First-principles data

NiPd<sub>2</sub>Fe<sub>8</sub>Mn (Pmm2); HSE12; magnetic moment per atom: 2.5 μ_B/atom